DFT results

- Al6VTa (space group Cmmm, no. 65): vdW-DF-cx calculated energy band gap 0.00 eV
- PbLu (space group I4_1/amd, no. 141), same cell size and shape as UPb: HSE06 calculated energy band gap 0.00 eV
- Sr2ZrIrO6 (space group C2/m): MACE-MPA-0 (machine-learned potential) (remark: without LO-TO splitting) maximum zone-center phonon frequency (no LO-TO splitting) 708 cm-1
- He (space group Fm-3m): HSE06+D3 calculated smallest direct gap 20.96 eV